Computed values

Within r²SCAN, tetragonal IrAuZn2 in I4/mmm is found to have a field gradient Vzz (Ir) of 15.4 ×10²¹ V/m², a field gradient's asymmetry (Ir) of 0.00, a quadrupole coupling size (Ir) of 303 MHz, a highest NQR line (Ir) of 152 MHz, a field gradient Vzz (Au) of 23.1 ×10²¹ V/m² and a field gradient's asymmetry (Au) of 0.00.